| formula | space group | system | method | result | expt. |
|---|---|---|---|---|---|
| Co2BeSi | Fm-3m | (210) surface | r2SCAN meta-GGA | surface energy σ 2.86 J/m2 | - |
| MoCoGeAs | P21/m | - | r2SCAN meta-GGA | net magnetization 0.00 Bohr magnetons per atom | - |
| FeSi-type OsSi | P213 | - | r2SCANh | calculated band gap E_g 1.10 eV | band gap 0.34 eV (direct) |
| CsAlTe2 | I4/mcm | - | HSE06+D3 | calculated band gap E_g 2.64 eV | - |
| Fe5Co4Si | R-3m | - | r2SCAN meta-GGA | bulk elastic modulus 217 GPa | - |
| Li2Mg2SbAs | I-42d | - | r2SCAN+rVV10 | formation energy per atom -0.77 eV/atom | - |
| NaCa3MgRu2Si2 | P4/nmm | - | r2SCAN+rVV10 | proportion of the equilibrium particle surface occupied by the dominant facet type 65 %; equilibrium crystal shape (ECS) elongation 1 | - |
| CsRb3Cd4Cl12 | P-62c | treated as non-magnetic | r2SCAN+rVV10 | formation energy per atom -1.81 eV/atom | - |
| Ca3Hf6N8 | P-3m1 | - | DFT (PBEsol) | average volume per atom 13.1 Å^3/atom | - |
| NaLa(O2)2 | Pc | - | r2SCAN meta-GGA | STH binding energy 1.29 eV; hole polaron level above the VBM 2.63 eV; depth of the self-trapped hole level on O 2.63 eV | - |
| Fe10GaB3 | Fm-3m | - | r2SCAN meta-GGA | minimum site-exchange energy of two unlike atoms 0.66 eV | - |
| Fe2NiSi3 | Cmmm | (010) surface | r2SCAN meta-GGA | surface energy σ 1.27 J/m2 | - |
| (NH4)3KSn4F12 | P1 | (010) surface | r2SCAN meta-GGA | surface energy σ 0.14 J/m2 | - |
| RuAsP | P21/c | (100) surface | r2SCAN meta-GGA | work function φ 4.82 eV | - |
| FeHf(BO3)2 | P-1 | - | r2SCAN+U | average volume per atom 10.1 Å^3/atom | - |
| Be3Zr2O7 | P-421m | - | HSE06 hybrid DFT | calculated smallest direct gap 5.42 eV; bandgap calculated with spin–orbit coupling (SOC) 5.34 eV | - |
| MnCoP | Pnma | - | r2SCAN meta-GGA | shear modulus of elasticity 114 GPa; modulus of elasticity 281 GPa | - |
| Cs2NaCrF6 | Fm-3m | - | r2SCAN+U | average surface energy γ_avg of the Wulff particle 0.41 J/m2; proportion of the equilibrium particle surface occupied by the dominant facet type 51 %; degree of flatness of the equilibrium particle shape 1; equilibrium crystal shape (ECS) elongation 1; sphericity (Wulff construction) 0.95; formation energy at a particle size of 5 nm -3.079 eV/atom | - |
| RbHf8N9 | P-3m1 | - | r2SCAN meta-GGA | shear modulus of elasticity 128 GPa; modulus of elasticity 319 GPa | - |
| Mg2Nb2O7 | C2/m | - | HSE06 hybrid DFT | calculated band gap E_g 5.13 eV | - |
| Li13Zn4N7 | R3m | - | r2SCAN meta-GGA | ρ 3.09 g/cm^3; decomposition energy (negative if stable) 9 meV/atom; cohesive energy of the solid 2.96 eV/atom | - |
| TiSi2N4 | R-3m | - | r2SCAN meta-GGA | ρ 3.63 g/cm^3; cohesive energy of the solid 6.04 eV/atom | - |
| AlGeSbO6 | P42nm | - | DD-r2SCANH with spin-orbit coupling | E_g^dir − E_g (DD-r2SCANH) 0.00 eV | - |
| Ge5Si67As6 | Cm | P on Si's site | the study of a defect (r2SCAN, against HSE06's band edges) | ΔH_f of the defect at E_F = E_VBM + E_g/2 in its most favorable growth limit -0.73 eV | - |